At the r²SCAN+rVV10 level, the band of the Si-O stretch of OH bonded to Si (mixed with the motion of the slab's own bonds; one mode per cell) at the reacting site after the step O-H* + SiMe3Cl → O-SiMe2Cl* + CH4 on α-cristobalite SiO2(101) with 4.9 single silanols per nm² (1.6 nm² cell) (remark: not checked against measurements; the product may have lower forms) shows an infrared intensity (per cell, field normal to the surface) of 18 km/mol.

At the r²SCAN+rVV10 level, the band of the antisymmetric N-H stretch of weakly hydrogen-bonded NH2 bonded to Si (5 modes per cell) at the reacting site before the step N-H* + Hf(NMe2)4 → N-Hf(NMe2)3* + HNMe2 on β-Si3N4(0001) with 6.0 NH2 and 6.0 NH per nm² (1.5 nm² cell) (remark: not checked against measurements) shows an infrared intensity (per cell, field normal to the surface) of 18 km/mol.

According to r²SCAN+rVV10, the band of the symmetric Ge-Si stretch of Si bonded to two Cl and two Ge (mixed with the symmetric Si-Cl stretch of Cl bonded to Si; motion of the slab's own bonds; one mode per cell) at the reacting site after the step SiCl2(g) → SiCl2* (at the two atoms of one dimer (bare Ge and bare Ge)) on otherwise H-covered Si(001)-2×1 (2.4 nm² cell) (remark: not checked against measurements; this method's intensities are noisy on Si and Ge, and weak ones by twofold or more; the product may have lower forms; less sure, as it couples to atoms that were held) has an infrared intensity (per cell, field normal to the surface) of 1.9 km/mol.

At the HSE06-D3(BJ) level, the band of the rock of NH2 bonded to Al (mixed with the wag of NH2 bonded to Al; the higher in wavenumber of 2 such; one mode per cell) at the reacting site after the step N-H* + HfCl4 → N-HfCl3* + HCl on AlN(10-10), with one NH2 on each top Al and one H on each top N (0.9 nm² cell) (remark: not checked against measurements; the product may have lower forms) shows an infrared intensity (per cell, field normal to the surface) of 1.3 km/mol.

According to DFT-PBEsol, the band of the bend of OH bonded to two Hf (the higher in wavenumber of 2 such; 3 modes per cell) on hydroxyl-terminated monoclinic HfO2(-111) with 2.3 terminal and 2.3 bridged OH per nm² (1.3 nm² per periodic cell) (remark: not checked against measurements; rough, from few k-points) has an infrared intensity (per cell, summed over both in-plane directions) of 360 km/mol.

According to DFT-PBEsol, the band of the bend of OH bonded to two Al (mixed with the bend of OH bonded to two Al and Mo; the 2nd highest in wavenumber of 4 such; 5 modes per cell) at the reacting site after the step O-H* + O-MoF5* → (O)2MoF4* + HF (earlier: MoF6 binds at O-H and loses F as HF) on surface-hydroxylated α-Al2O3(0001) with bridge-bonded OH at an areal density of 15.3 nm⁻² (1.4 nm² per periodic cell) (remark: not checked against measurements; the product may have lower forms) has an infrared intensity (per cell, field normal to the surface) of 34 km/mol.

According to r²SCAN+rVV10, the band of the Al-Cl stretch of Cl bonded to Al and Mo (mixed with the motion of the slab's own bonds; 3 modes per cell) at the reacting site after the step MoOCl4 → MoOCl3* + Cl* on adsorbate-free Al(111) (1.1 nm² per periodic cell) (remark: not checked against measurements; the product may have lower forms) has an infrared intensity (per cell, field normal to the surface) of 12 km/mol.

According to rev-vdW-DF2, the band of the umbrella of CH3 bonded to N (mixed with the antisymmetric deformation of CH3 bonded to N; 7 modes per cell) at the reacting site after the step Hf(NMe2)4 → Hf(NMe2)3* + NMe2* on bare Ru(0001) (1.0 nm² cell) (remark: not checked against measurements; the product may have lower forms) has an infrared intensity (per cell, field normal to the surface) of 2.3 km/mol.